Compound; Symmetry; Functional; Remark; Relative energy E_rel (reference: Pbca structure) [meV/atom]
PdS2; P-3m1, no. 164; optB86b-vdW; doubtful: it includes the strain energy of another functional's geometry; 51.61
anatase HfO2; I41/amd, no. 141; SCAN; doubtful: it includes the strain energy of another functional's geometry; 20.25